Simulation summary

Calculations on a knocked-on aluminum atom in aluminum arsenide AlAs in #216 (primary knock-on atom with 4 bonds to As, initial velocity along [1 1 0.17], 28° from head-on with a bonded neighbor, aimed 0.5 Å wide of the Al atom 4.0 Å ahead, 144-atom system at 0 K) with r2SCAN molecular dynamics yield a maximum PKA displacement at a recoil energy of 17.2 eV of 5.20 Å.